AuIn8Bi2 (C2/m) was studied in DFT-r2SCAN, where its volume equals 28.7 Å^3/atom. Within DFT-r2SCAN, MnNiZnGa (F-43m) is found to have an average Bader volume per Mn atom of 11.7 Å3, an average Bader volume per Ni atom of 13.3 Å3, an average Bader volume per Zn atom of 12.6 Å3 and an average Bader volume per Ga atom of 14.2 Å3. Within DFT-r2SCAN, Mg2Ge2As3P (C2) is found to have an effective mass of electrons at an angle of 9° to the normal of the (100) plane of 0.20 m0, an electron effective mass along the b axis of 0.22 m0 and an electron effective mass along a direction 9° from [001] of 0.23 m0. Fe5Rh3 (No. 65) was studied in r2SCAN with spin–orbit coupling, where its magnetocrystalline anisotropy coefficient equals 0.082 MJ/m³, its magnetic anisotropy ΔE equals 0.011 meV per magnetic atom, its anisotropy field equals 0.099 T, its magnetic hardness parameter equals 0.15, its theoretical (BH)_max equals 155 kJ/m³ and its spin magnetisation equals 2.08 T. Within DFT-r2SCAN, ordered Ba0.0625Sr0.875Ca0.0625 (No. 123) is found to have a B_0 of 10 GPa. Within r2SCAN+rVV10, Cs2RbSn2Br7 (No. 139) is found to have a 5p-projected electron count per Sn site in the occupied bands of 1.6, a 4p-projected electron count per Br site in the occupied bands of 5.5 and a mean energy of the filled bromine 4p states measured from the valence band edge of -3.46 eV. Within DFT-r2SCAN, Pt8Zn2Ge (No. 12) is found to have a ratio of absorption cross-section to particle volume for a small sphere suspended in water at wavelengths of 400 to 700 nm of 15 μm²/μm³ and a ratio of absorption cross-section to particle volume for a small sphere suspended in water at wavelengths of 700 to 1350 nm of 4.0 μm²/μm³. Within DFT-r2SCAN, MnFeB (No. 2) is found to have a heat of formation of -0.23 eV per atom.